{"compound": "MgZn2S3", "space_group": "#44", "method": "r2SCAN meta-GGA", "cell volume per atom [Å^3/atom]": 20.6}
{"compound": "Si3C", "space_group": "P3m1", "system": "at 10 GPa", "method": "DFT (PBEsol)", "(ρλ)_ab [10⁻¹⁶ Ω m²]": 10.22, "bulk resistivity × MFP, c direction [10⁻¹⁶ Ω m²]": 15.29}
{"compound": "vacancy-ordered double perovskite Rb2SnCl6", "method": "DFT (PBEsol)", "arithmetic mean of the Voigt and Reuss shear moduli [GPa]": 7.03, "VRH-averaged elastic modulus E [GPa]": 17.88, "elastic constant C11 [GPa]": 19.96, "elastic constant C12 [GPa]": 9.62, "elastic constant C44 [GPa]": 8.64}
{"compound": "YPdIn", "space_group": "#189", "method": "DFT (PBEsol)", "enthalpy of formation [eV per atom]": -0.86}
{"compound": "RbKPdBr4", "space_group": "#47", "system": "at 3 GPa", "method": "r2SCANh", "calculated band-gap energy [eV]": 2.16}
{"compound": "FrScTe2", "space_group": "P63/mmc", "method": "DFT (PBEsol)", "cell volume per atom [Å^3/atom]": 35.2}
{"compound": "AgAlSeS", "space_group": "Cc", "method": "mBEEF", "conduction-band effective mass [m_0]": 0.22}
{"compound": "Bi2CrAlO6", "space_group": "#146", "system": "on the lattice of Bi2CrGaO6", "method": "r2SCAN+rVV10", "largest on-site spin moment [Bohr magnetons]": 2.549}
{"compound": "TiSi4TaC6", "space_group": "P3m1", "system": "+2.4% biaxial strain in the (10-10) plane, other dimensions held", "method": "DFT (PBEsol)", "strain energy per atom [meV per atom]": 19.47, "average in-plane stress (tensile positive) [GPa]": 10.91}
{"compound": "Nb2CuCS2", "space_group": "#156", "system": "-1.5% biaxial strain in the (11-20) plane, other dimensions held", "method": "DFT (PBEsol)", "DOS near E_F (about ±0.2 eV) [states/eV per atom]": 0.270, "strain energy per atom [meV per atom]": 8.968, "average in-plane stress (tensile positive) [GPa]": -6.969}
{"compound": "NaScSTe", "space_group": "#9", "method": "r2SCAN+SOC", "directional harmonic mean hole mass ⟨1/m_h*⟩⁻¹ [m_0]": 0.766}
{"compound": "MgAl4", "space_group": "#87", "method": "DFT (PBEsol)", "calculated band-gap energy [eV]": 0.00}
{"compound": "TiNb2N", "space_group": "P4/nmm", "system": "on the lattice of HfNb2N", "method": "TM", "DOS near E_F (about ±0.2 eV) [states/eV per atom]": 0.730}
{"compound": "Cd3Zn4Se7", "space_group": "#160", "method": "HSE06 hybrid DFT", "cell volume per atom [Å^3/atom]": 25.6}
{"compound": "TiS3", "space_group": "#63", "system": "+0.75% biaxial strain in the (010) plane", "expt.": "unstrained TiS3 (P21/m): band gap 1.3 eV", "method": "rVV10", "calculated band-gap energy [eV]": 0.27}
{"compound": "ordered NbAs0.25P0.75", "space_group": "#5", "method": "PET-OMat-S (machine-learned potential)", "enthalpy of formation [eV per atom]": -0.90}
{"compound": "Mg2GaBiO6", "space_group": "#146", "system": "-1.5% biaxial strain in the (10-10) plane", "method": "r2SCAN meta-GGA", "ε(0)": 12.6}
{"compound": "NbPtCu4", "space_group": "#216", "system": "+1.6% biaxial strain in the (110) plane", "method": "LDA (VWN)", "DOS near E_F (about ±0.2 eV) [states/eV per atom]": 0.605}
{"compound": "ordered Mg0.5Zn0.5Sc2O4", "space_group": "#160", "method": "PET-MAD-S 1.6 (machine-learned potential)", "bulk modulus [GPa]": 159}
{"compound": "Ti3FeIrGa3", "space_group": "#174", "method": "HSE06 hybrid DFT", "enthalpy of formation [eV per atom]": -0.48}
{"compound": "AuHg2InTe4", "space_group": "#121", "method": "vdW-DF2", "cell volume per atom [Å^3/atom]": 39.6}
{"compound": "Mg6NPSb2", "space_group": "#225", "method": "WC", "directional harmonic mean hole mass ⟨1/m_h*⟩⁻¹ [m_0]": 0.164}
{"compound": "Pd5GaSe", "space_group": "#123", "method": "DFT (PBEsol)", "remark": "without LO-TO splitting", "highest phonon wavenumber at q = 0 (without LO–TO splitting) [cm^-1]": 225}
{"compound": "CoNi5", "space_group": "#187", "method": "DFT-LDA", "DOS near E_F (about ±0.2 eV) [states/eV per atom]": 1.554, "spin polarization P close to the Fermi level [%]": -78.49, "largest on-site spin moment [Bohr magnetons]": 1.588}
{"compound": "MgZn5S5Se", "space_group": "#156", "method": "r2SCAN meta-GGA", "calculated band-gap energy [eV]": 2.23}
{"compound": "ScZrIr2", "space_group": "#65", "method": "r2SCAN meta-GGA", "DOS near E_F (about ±0.2 eV) [states/eV per atom]": 0.471, "⟨v_F⟩ [10⁵ m/s]": 5.662, "intraband plasma frequency ω_p (isotropic average) [eV]": 5.450, "direction-averaged resistivity scaling figure of merit (ρ_0λ) [10⁻¹⁶ Ω m²]": 11.58}
{"compound": "Ca3SbBr2Cl", "space_group": "#123", "method": "DFT-LDA", "remark": "doubtful: it includes the strain energy of another functional's geometry", "enthalpy of formation [eV per atom]": -1.95}
{"compound": "ScIn2Te2S2", "space_group": "#8", "method": "r2SCAN meta-GGA", "enthalpy of formation [eV per atom]": -0.92}
{"compound": "CaCo2Si2", "space_group": "I4/mmm", "system": "+1% uniaxial strain along [110]", "method": "r2SCAN meta-GGA", "softest optical mode frequency at q = 0 (negative if unstable) [cm^-1]": 211.1}
{"compound": "Ga2Al4N3As3", "space_group": "#8", "system": "+0.8% uniaxial strain along [100]", "method": "DFT (PBEsol)", "maximum distance from N to its first-shell neighbors [Å]": 2.146, "average strain perpendicular to the loading direction [%]": -0.246}
{"compound": "AlHfBi", "space_group": "#129", "system": "on the lattice of MgHfBi", "method": "r2SCAN meta-GGA", "DOS near E_F (about ±0.2 eV) [states/eV per atom]": 0.380}
{"compound": "ordered Mg2Si0.5Ge0.5O4", "space_group": "#156", "method": "rigid-ion Morse (force field)", "cell volume per atom [Å^3/atom]": 11.1}